DFT results

| Compound | System | Theory | Remark | Result |
|---|---|---|---|---|
| amorphous SiO2 (OH/Si = 1/6, modeled as Si36O75H6) | reaction Si-OH + CH3OH → Si-OCH3 + H2O of one molecule with one Si-OH bond, at one 1.61 Å bond picked as typical, with the attacked Si bonded to 4 O, and the leaving O to 1 H and 1 Si at an angle of 127° to the bond, in the product | r2SCAN+rVV10 | the glass is a bond-switching model | Bader atomic charge Q of the attacked silicon centre 3.26 e; Bader charge q of the O from the incoming molecule -1.39 e |
| a-Si:H (10% H, H12Si108 cell) | reaction Si-H + HCl → Si-Cl + H2 of one molecule with one Si-H bond, at one 1.49 Å bond picked for a low transition state, with the attacked Si bonded to H at 1.49, Si at 2.34, Si at 2.36 and Si at 2.37 Å, and the leaving H to 1 Si, before the molecule comes | r2SCAN+rVV10 | a learned potential made the glass | Bader atomic charge Q of the attacked silicon centre 0.66 e; Bader charge on the leaving H atom -0.63 e |